ordered Hg0.5Zn0.5S (No. 186), +2.25% uniaxial strain along [1-100], other dimensions held by r2SCAN meta-GGA => hole effective mass (harmonic mean over directions) 0.269 mₑ, E(ε) − E(0) 3.076 meV/atom, tension-positive uniaxial stress 1.975 GPa
Y3InN4 (No. 139) by DFT-LDA => hole effective mass (harmonic mean over directions) 0.316 mₑ
Sr2CrN3 (P-1) by DFT (PBEsol) (remark: doubtful) => hole effective mass (harmonic mean over directions) 1.659 mₑ
ordered Hf0.5Zr0.5O2 (No. 7) by r2SCAN meta-GGA => hole effective mass (harmonic mean over directions) 1.827 mₑ
B4P2AsSb (Cm) by DFT (PBE) => hole effective mass (harmonic mean over directions) 0.262 mₑ
GaAlP2 (R3m) by PBE+D3 => hole effective mass (harmonic mean over directions) 0.268 mₑ
MnH2O2 (P-3m1), on the lattice of MgH2O2 by r2SCAN+rVV10 (remark: doubtful) => hole effective mass (harmonic mean over directions) 1.529 mₑ
Li8HfO6 (No. 148) by rSCAN => hole effective mass (harmonic mean over directions) 1.231 mₑ